Simulation summary

Formula, Symmetry, Method, Bulk modulus [GPa], experimental value
Ta4NbMo3C6, Pm, PET-OMat-S (machine-learned potential), 271, -
Ca₂SnPBr₃, No. 123, MACE-MPA-0 (machine-learned potential), 32, -
MgZn₇S₈, No. 156, MACE-MPA-0 (machine-learned potential), 67, -
Ni₅Te₈, No. 164, PET-OMat-S (machine-learned potential), 60, -
PdNi₃Si₄, No. 6, MACE-MPA-0 (machine-learned potential), 159, -
SnS₂, No. 227, SevenNet-l3i5 (machine-learned potential), 36, SnS2 (P-3m1): bulk modulus 27.9 GPa
GeSi₄C, No. 156, PBE, 97, -
Zn₆SeSTe₄, No. 5, Stillinger-Weber (force field), 74, -